| formula | symmetry | case | method | surface energy [J/m2] |
|---|---|---|---|---|
| CrB-type YGe | - | (1 1 1) slab | r2SCAN+rVV10 | 1.19 |
| NdFeGe₂ | P2₁/m, #11 | (1 0 0) slab | DFT-r2SCAN | 1.02 |
| Sc4O5 | I4/m | (100) surface | DFT-r2SCAN | 1.35 |
| Fe₅Ni | Cmmm, #65 | (1 5 1) slab | DFT-r2SCAN | 2.57 |